DFT results

We ran mBJ on B3 Ga3 P2 Sb4 (#8) and found that its calculated energy gap is 0.62 eV.
When Bi2 In1 (#191) (+1.6% uniaxial strain along [1-100], other dimensions held) is calculated with rev-vdW-DF2, the calculated energy gap is 0.00 eV.
As measured, CdTe (zinc blende, F-43m) has a band gap of 1.5 eV. We ran AM05 on cinnabar CdTe (P3121) and found that its calculated energy gap is 0.16 eV.
We ran GW (G0W0@PBEsol) on 2H delafossite copper aluminum dioxide and found that its calculated energy gap is 3.07 eV.
When SrLaVO4 (Cmcm) is calculated with OFR2, the calculated energy gap is 0.00 eV.
We ran WC on MgZrO3 (magnesium zirconium trioxide) (#99) (on the lattice of MgTiO3) and found that its calculated energy gap is 2.02 eV.
We ran TPSSh on Be1 Hg3 S2 Se2 (#160) and found that its calculated energy gap is 0.35 eV.
We ran evGW@r2SCAN on Ge2 In1 Sc1 Te5 (#156) (on the lattice of ScGe2BiTe5) and found that its calculated energy gap is 0.34 eV.
We ran SOGGA11 on Zr2N2Te (Immm) (+3% biaxial strain in the (001) plane, other dimensions held) (remark: doubtful: the gap is so narrow that the bands may be crossed or inverted) and found that its calculated energy gap is 0.13 eV.
When RbK4CuAs2 (R-3m) is calculated with AK13, the calculated energy gap is 2.96 eV.
When TaGe (F-43m) is calculated with HSE06, the calculated energy gap is 0.00 eV.
When Se4 Te1 Zr1 (#12) (-3% biaxial strain in the (100) plane) is calculated with GW (G0W0@r2SCAN), the calculated energy gap is 0.82 eV.
When Fe3 Mn1 (#51) (+4.5% uniaxial strain along [100]) is calculated with HSE06, the calculated energy gap is 0.00 eV.
When Mg2CdZnO4 (P3m1) (+1.2% biaxial strain in the (0001) plane) is calculated with GW (G0W0@r2SCAN), the calculated energy gap is 2.33 eV.
We ran rev-vdW-DF2 on Al6 Cu1 Ru5 (#65) and found that its calculated energy gap is 0.00 eV.
When LaTaO4 (Cmc21) is calculated with LDA, the calculated energy gap is 3.28 eV.
We ran GW (G0W0@r2SCAN) on Na3Ag3Bi2 (R-3m) and found that its calculated energy gap is 0.48 eV.
We ran B3PW91 on Bi1 Rh1 Se1 (#198) (at 3 GPa) and found that its calculated energy gap is 1.40 eV.
We ran GW (G0W0@r2SCAN) on SrWO4 (strontium tungsten oxide) (#141) (on the lattice of BaWO4) and found that its calculated energy gap is 7.05 eV.
When K2Ti2O5 (C2/m) is calculated with HSE06, the calculated energy gap is 5.01 eV.
We ran r2SCAN+rVV10 on Ce2 Hf1 O6 (#164) and found that its calculated energy gap is 1.89 eV.
When S1 Se1 Te2 Zn4 (#5) is calculated with EV93, the calculated energy gap is 1.83 eV.
When TaRu3 (Pm-3m) is calculated with HSE06, the calculated energy gap is 0.00 eV.
When Al7 Ir2 Ni3 Pt2 (#123) is calculated with HSE06, the calculated energy gap is 0.00 eV.